Calculated properties

Within DFT-r2SCAN, the (010) surface of iron nickel boride (Fe$_2$NiB) in Pnma, orthorhombic is found to have a work function of 3.77 eV.

Within DFT-r2SCAN, SrZn(SeO3)2 in P21/c is found to have a bulk modulus of 32 GPa.

Within DFT-r2SCAN, a dilute O solute in zirconium niobium carbide (Zr$_5$NbC$_6$) in C2/m, monoclinic is found to have a heat of solution of O on C's site of -4.97 eV, a heat of solution of O on C's site at saturation of 0.14 eV and a change of volume by one atom of O on C's site of -0.6 Å³.

Within r2SCANh, Al$_{18}$In$_{17}$BP$_{36}$ in Pm, monoclinic is found to have a density of 3.67 g/cm³ and an energy above competing phases of 38 meV/atom.

Within DFT-r2SCAN, rock-salt scandium antimonide in Fm$\bar{3}$m, cubic is found to have a shear modulus of 41 GPa and a Young's modulus of 103 GPa.

Within r2SCAN+rVV10, AlSrSiN$_3$ in Cc, monoclinic is found to have a magnetic moment of 0.00 μB/atom.

Within DFT-r2SCAN, strontium cerium copper germanide (SrCeCu$_2$Ge$_2$) in P$\bar{3}$m1, trigonal is found to have a density of 6.45 g/cm³, an energy above competing phases of -20 meV/atom, a cohesive energy of 4.16 eV/atom and a states at Fermi level of 0.14 per eV per atom.

Within r2SCAN+rVV10, AgPSe in Pnma, orthorhombic is found to have a bulk modulus of 56 GPa.

Within DFT-HSE06, spinel zinc gallate in Fd$\bar{3}$m, cubic is found to have a magnetic moment of 0.00 μB/atom.

Within r2SCAN+rVV10, Y4IrSe3 in Cmmm is found to have a formation energy of -1.76 eV/atom.

The (010) surface of intermetallic Er$_2$Al in Pnma, orthorhombic was studied in DFT-r2SCAN, where its surface energy equals 1.25 J/m2.

Within DFT-r2SCAN, the (011) surface of olivine-type calcium orthogermanate is found to have a surface energy of 1.17 J/m2.

Within DFT-r2SCAN, the (21-30) surface of Y8Si11 in P-6m2 is found to have a surface energy of 0.64 J/m2.

The (102) surface of lanthanum nickel copper germanide (La$_2$Ni$_4$CuGe$_3$) in P4mm, tetragonal was studied in DFT-r2SCAN, where its surface energy equals 1.18 J/m2.

Within DFT-r2SCAN, bismuth indium telluride (BiInTe) in Pnma, orthorhombic is found to have a bulk modulus of 20 GPa.

Within DFT-r2SCAN, HfZr5BC5 in C2/m (no spin) is found to have a formation energy of -0.91 eV/atom.